First-principles data

With HSE, we obtain for CrWSi4N8 in Pm a calculated least direct gap of 2.22 eV.

Calculations on Rb2NbSCl5 in #107 with r2SCANh yield a calculated least direct gap of 2.88 eV.

With r2SCAN+U, we obtain for Sr3Mn2O8 in #44 a calculated least direct gap of 1.67 eV.

With HSE, we obtain for Mn4Te3S in #63 a calculated least direct gap of 1.56 eV.

With HSE, we obtain for CsCuF4 in #140 a calculated least direct gap of 4.11 eV.

With HSE, we obtain for LaMoSbO6 in #113 a calculated least direct gap of 4.13 eV.

Calculations on KSb2F7 in #12 with r²SCAN yield a calculated least direct gap of 4.68 eV.

Calculations on CrMoO4 in #109 with r2SCAN+U yield a calculated least direct gap of 1.28 eV.